Calculations on the C_N–Si_Al complex in wurtzite aluminium nitride (charge +1, spin 1/2, about Cs symmetry, nucleus: Al with 4 N at 1.88 to 1.93 Å, 4.81 Å from the atom with the most spin) with HSE06 (remark: the isotropic part lacks core polarization) yield an isotropic component of the aluminum-27 hyperfine interaction of 3.32 MHz and a ²⁷Al dipolar hyperfine coupling b (A∥ = a_iso + 2b) of 1.55 MHz.

Calculations on the point defect Rh_i in corundum (aluminum(III) oxide) (charge +2, spin 1/2, about Ci symmetry, nucleus: Al with 6 O at 1.80 to 2.10 Å, 2.86 Å from the atom with the most spin, mean of 2 alike) with PBEsol on HSE06 geometries (remark: the isotropic part lacks core polarization) yield an isotropic component of the aluminum-27 hyperfine interaction of -2.64 MHz and a ²⁷Al dipolar hyperfine coupling b (A∥ = a_iso + 2b) of 0.64 MHz.